Simulation summary

compound, space group, system, theory, remark, result
Ti2VC2, "C2/m, #12", "(001) surface plane, 16.6 Å thick layer", HSE06, -, average DOS within approximately ±0.2 eV of the Fermi level 0.407 states/eV per atom
MnFeGe, "Pmmn, #59", "(010) surface plane, 3.8 Å thick layer", mBEEF, doubtful: it includes the strain energy of another functional's geometry, surface energy per unit area 1.62 J m⁻²
RbMo3Se3, "P63/m, #176", "(10-10) surface plane, 8.0 Å thick layer", r2SCAN, -, surface energy per unit area 0.18 J m⁻²
La2IrRu2Ni, "C2/m, #12", -, SevenNet-l3i5 (machine-learned potential), -, formation energy per atom -0.37 eV per atom
D022 NbAl3, -, "neutral Nb vacancy, 36-atom supercell, Nb-rich conditions", r2SCAN, -, E_f 2.99 eV
Nb3V, "Fm-3m, #225", -, optB88-vdW, -, average DOS within approximately ±0.2 eV of the Fermi level 1.677 states/eV per atom; ⟨vF⟩ 4.291 10⁵ m/s
CaCoSb2, P4/nmm, "(100) surface, 8.5 Å film", PBEsol, -, average DOS within approximately ±0.2 eV of the Fermi level 0.459 states/eV per atom; largest single-site spin moment (m_max) 0.000 Bohr magnetons
HfTi4Mo3Si8, "Pmm2, #25", "C substituting for Si (site 2 of 4), 1-in-16 replacement", r²SCAN+D3(BJ), doubtful: it includes the strain energy of another functional's geometry, substitutional energy 0.93 eV
Ga2GeBi, "I-42d, #122", "(110) surface plane, 4.2 Å thick layer", PBEsol, -, vacuum work function 4.21 eV
Pb4SSe3, Pmm2, "neutral Cu interstitial, 32-atom cell", rVV10, -, calculated widest DOS gap near the Fermi level EF 0.201 eV; calculated electronic gap between occupied and empty levels 0.000 eV
CoAl11, "P-3m1, #164", "Pt substituting for Co, 1-in-4 replacement", MS-PBEl, doubtful, total spin moment ms of the cell 2.219 Bohr magnetons
MnPd9Au2, "P4/mmm, #123", "Ag substituting for Au, 1-in-4 replacement", HSE06, -, substitutional energy 0.03 eV